First-principles data

SmTe (samarium monotelluride) (space group P63/mmc, no. 194) (started as NiAs type) was studied in PET-OMat-S (machine-learned potential) (remark: without LO-TO splitting), where its top zone-centre optical mode equals 140 cm⁻¹.